DFT results

single Li atom on freestanding graphene with an alternating N/O-substituted divacancy of 4 rim atoms; HSE06+rVV10 on r²SCAN+rVV10 geometries (remark: the same calculation in r2SCAN+rVV10 missed its lab check); binding energy at the most stable site, relative to the free atom (positive = bound) 4.09 eV; energy relative to an adatom on the pristine sheet at its deepest site -2.77 eV
the transition state in the aqueous cleavage of the Sn-N bond of Sn(OH)3-NHSn(OH)3 (a cluster model of the oxidised surface of a nitride of Sn) by water, 3 further explicit waters, in pure water, hydrolysis; at this point: Sn-N breaks; B3LYP-D4/C-PCM; Sn(central)–N(leaving) bond length 3.203 Å; unsigned wavenumber of the imaginary mode 147 1/cm
amorphous Si3N4 with one added Y atom, net charge +3, Fermi energy at midgap, cell average over ground-state sites; r2SCAN meta-GGA (remark: not checked against measurements; a learned potential made the glass; the guest binds to a flaw of the glass in some cells; the glass settled further in some cells); dissolution energy relative to bulk Y 0.01 eV; E_sol (ref. free Y atom) -4.10 eV
hydroxylated α-quartz SiO2(0001) surface with a geminal silanol density of 9.7 OH/nm², etch step (*O)2Si(OH)2 + H2O(g) → (*O)Si(OH)3 + *OH (H2O breaking the Si-O back bond), lateral cell area of 1.44 nm²; ωB97M-V//r²SCAN+rVV10 with a CCSD(T) cluster correction (remark: r2SCAN+rVV10 missed its lab check on barriers); energy barrier from the adsorbed state 2.01 eV; transition-state energy relative to the separated reactants 1.57 eV; backward reaction barrier 1.25 eV
amorphous In-Zn oxide (In:Zn = 1:2), Zn atom (bonded to 4 O at 1.90 to 2.06 Å), defect-free, quenched sample 1; r2SCAN meta-GGA (remark: such values missed their lab check; a learned potential made the glass; the sign means little, as η is near 1); C_Q(⁶⁷Zn) 19.7 MHz; quadrupolar asymmetry parameter η_Q 1
the reaction Al(CH3)2* + RuCl2(CO)3* → Al(CH3)2Cl* + RuCl(CO)3* on Al-terminated RuAl(100); harmonic transition-state theory on RPBE//rev-vdW-DF2 (remark: close to its periodic image, so may depend on the cell's size; no saddle, as the path falls straight to the products); base-10 logarithm of the per-site forward rate constant in s⁻¹ at 200 °C and unit coverages 11.1; base-10 logarithm of the per-site forward rate constant in s⁻¹ at 300 °C and unit coverages 11.3; base-10 logarithm of the per-site forward rate constant in s⁻¹ at 400 °C and unit coverages 11.4; log10 of the reverse rate coefficient in s⁻¹ per surface site at 300 °C, for unit coverages of the reacting species 4.8
two-atom system of uncharged Zn and Ru in free space, lowest state found, φ defined by V(r) = (Z_1Z_2e²/4πε_0r)φ(r); scalar-relativistic r²SCAN (remark: not checked against measurements); screening function φ(1.3 Å) 0.00234; screening function φ(1.4 Å) 0.00163; screening function φ(1.5 Å) 0.00109; screening function φ(1.6 Å) 0.000707; screening function φ(1.8 Å) 0.000252; screening function φ(2 Å) 4.4e-05
an isolated pair of neutral O and Rh atoms, lowest electronic state found, relative to the separate atoms; scalar-relativistic PBE0 (remark: not checked against measurements); energy relative to the separated atoms at R = 0.15 Å 11749.2 eV; energy relative to the separated atoms at R = 0.2 Å 6861.7 eV; energy relative to the separated atoms at R = 0.25 Å 4274.6 eV; energy relative to the separated atoms at R = 0.3 Å 2782.5 eV; energy relative to the separated atoms at R = 0.35 Å 1892.1 eV; energy relative to the separated atoms at R = 0.4 Å 1339.2 eV
the gas-phase dissociative ionization e⁻ + InMePh → InMe⁺ + Ph + 2 e⁻; ωB97M-V//ωB97X-D3(BJ) (remark: not checked against measurements); thermodynamic energy threshold E_thr at 0 K 8.96 eV
reaction SiN(C(CH3)(NCH(CH3)2))(CH(CH3)2)* → iPr-amd* + Si* on Si-terminated NiSi2(111), iPr-amd: N,N'-diisopropylacetamidinate; harmonic transition-state theory on RPBE//rev-vdW-DF2; log10(k_1/s⁻¹), forward step, T = 200 °C 2.7; log10(k_1/s⁻¹), forward step, T = 300 °C 4.7; log10(k_1/s⁻¹), forward step, T = 400 °C 6.0; log10 of the reverse rate coefficient in s⁻¹ per surface site at 300 °C, for unit coverages of the reacting species 2.1
an isolated pair of neutral V and Au atoms, lowest electronic state found, positive if the Au end is positive; scalar-relativistic r²SCAN; electric dipole moment at an internuclear distance of 0.3 Å 1.58 D; electric dipole moment at an internuclear distance of 0.35 Å 1.51 D; electric dipole moment at an internuclear distance of 0.4 Å -1.44 D; electric dipole moment at an internuclear distance of 0.45 Å -1.50 D; electric dipole moment at an internuclear distance of 0.5 Å -1.34 D; electric dipole moment at an internuclear distance of 0.6 Å -3.44 D
amorphous Ga-Zn oxide (Ga:Zn = 1:5), Ga atom (neighbours O at 1.84, 1.93, 1.94, 1.98 and 2.11 Å; nearest metal Zn at 2.91 Å; 4.17 Å from the defect) at interstitial H (charge 0; as H on metal; nearest metals Zn at 1.7 Å, Zn at 1.8 Å, Zn at 3.0 Å, Zn at 3.1 Å and Zn at 3.3 Å); r2SCAN meta-GGA (remark: a learned potential made the glass; this form is never the stable one in HSE06); spin-up minus spin-down s-electron count in the atomic PAW sphere -0.001 electrons; atomic p spin population (PAW sphere) 0.000 electrons; atomic d spin population ρ_d within the PAW radius 0.001 electrons
amorphous WO3 with 4.1 OH/nm² (model of the native oxide on W), reaction O-H* + HfI4 → O-HfI3* + HI, 1.46 nm² surface unit cell, gas-phase pressure of 10 Pa; transition-state theory on optB88-vdW//r²SCAN+rVV10 (remark: r2SCAN+rVV10 missed its lab check on sticking probabilities; one patch of a glass that a learned potential made); activation energy of the reaction from the adsorbed state, from the local Arrhenius slope at 250 °C 0.48 eV; log10 of the forward rate constant from the adsorbed state (s⁻¹) at 250 °C 7.7; log10(k_−1/s⁻¹) for the reverse step at 250 °C 5.7; log10 γ (γ = reaction probability per collision) at 250 °C 0.0
one N atom replacing one O atom in amorphous In-Zn oxide (In:Zn atomic ratio 2:1), -1 charge state, nitride N coordinated by one Zn (1.90 Å) and three In (2.11, 2.13, 2.20 Å); r2SCAN meta-GGA (remark: a learned potential made the glass); largest harmonic vibrational wavenumber with only the defect atoms free to move 610 1/cm; AIM charge q(N) of that atom -1.52 e
In_Mo in free-standing monolayer 2H-MoS2; HSE06 hybrid DFT (remark: the spin is unsure; may be a broken-symmetry spin state; such sites, shapes and spins missed their lab check); total spin magnetisation (q = +1) 0.0 Bohr magnetons; total spin magnetisation (q = -1) 0.0 Bohr magnetons
gaseous Bi(vinyl)2, name: divinylbismuth; ωB97X-D3(BJ); Hirshfeld atomic charge of Bi 0.29 e; Hirshfeld charge on each vinyl ligand -0.14 e; Hirshfeld spin density on Bi 0.81; Hirshfeld spin population on each vinyl ligand 0.10